Task: estimate the DFT (PBEsol) result for PtCu₃ (R3̄m) (remark: without LO-TO splitting).
Answer: highest-frequency Γ mode without LO–TO splitting 260 cm^-1